First-principles data

With HISS, we obtain for Co2 Nb1 (P63/mmc) a DOS near E_F (about ±0.4 eV) of 0.374 states/eV per atom, a spin polarization near the Fermi level of 11.45 % and a largest atomic spin magnetic moment of 2.095 Bohr magnetons.
Calculations on orthorhombic trichromium dicarbide (pressurized to 3 GPa) with HSE yield a DOS near E_F (about ±0.4 eV) of 0.380 states/eV per atom.
With r2SCAN-L, we obtain for bilayer Ruddlesden–Popper La3Co2O7 (remark: doubtful) a DOS near E_F (about ±0.4 eV) of 0.360 states/eV per atom, a spin polarization near the Fermi level of 7.91 % and a largest atomic spin magnetic moment of 0.590 Bohr magnetons.
With mBEEF, we obtain for Ag1 Ge2 Te3 (C2/m) (ordered Immm structure) a DOS near E_F (about ±0.4 eV) of 0.422 states/eV per atom.
With r²SCAN, we obtain for Ba1 Lu1 O8 P2 (P-3m1) ((0001) plane strained biaxially by +2%) a DOS near E_F (about ±0.4 eV) of 0.807 states/eV per atom, a strain energy of 6.004 meV/atom and an average in-plane stress (σ_xx + σ_yy)/2 (tensile > 0) of 3.008 GPa.
Calculations on PtSSe (P3m1) (at 3 GPa) with optB88-vdW yield a DOS near E_F (about ±0.4 eV) of 0.243 states/eV per atom.
With SCAN, we obtain for Nb3 Si2 Sn2 Ti1 (P-3m1) (5% unlike-species pairs, P-3m1 ordering) a DOS near E_F (about ±0.4 eV) of 0.478 states/eV per atom.
Calculations on ordered Ta0.5Nb0.5S2 (P-3m1) ((0001) plane strained biaxially by -2%) with rVV10 yield a DOS near E_F (about ±0.4 eV) of 0.665 states/eV per atom, a strain energy of 12.06 meV/atom and an average in-plane stress (σ_xx + σ_yy)/2 (tensile > 0) of -5.140 GPa.
With optPBE-vdW, we obtain for TiNbCo2Cu (Pmc21) a DOS near E_F (about ±0.4 eV) of 0.863 states/eV per atom.
Calculations on Fe1 O1 Pd1 Te1 (Pmmn) (↑↑↓↓ spin order) with r²SCAN yield a DOS near E_F (about ±0.4 eV) of 0.477 states/eV per atom and a largest atomic spin magnetic moment of 3.538 Bohr magnetons.
With HSE, we obtain for TaNb (P4/nmm) a DOS near E_F (about ±0.4 eV) of 1.129 states/eV per atom.
Calculations on N4 Sn3 Y1 (P63/mmc) with BEEF-vdW yield a DOS near E_F (about ±0.4 eV) of 0.108 states/eV per atom.